Compound  Space group  Case  Functional  Remark  Result
trigonal C2SiTi2W  P3m1, trigonal  neutral Si vacancy defect (v_Si) (next to 3 Ti and 3 W), 48-atom host supercell  HSE06  -  density of states within about 0.4 eV of the Fermi level 0.313 states/eV per atom
Yb3PbO  Pm-3m  Sc substituting for Yb, 8.33% Sc  optB86b-vdW  -  density of states within about 0.4 eV of the Fermi level 0.304 states/eV per atom
tetragonal MnNiZn6 intermetallic  P4/mmm, tetragonal  neutral Zn vacancy defect (v_Zn) (site 1 of 2), 32-atom host supercell  PBEsol  -  density of states within about 0.4 eV of the Fermi level 0.426 states/eV per atom; spin polarisation near the Fermi level -12.82 %; net spin moment of the cell 11.66 μB; largest spin moment on one atom 3.052 μB
monoclinic ordered Sn0.25Ge0.625Si0.125  Cm, monoclinic  -  PBEsol  doubtful: it relaxed to a cell whose proportions differ from the given one's by over 8%  density of states within about 0.4 eV of the Fermi level 0.075 states/eV per atom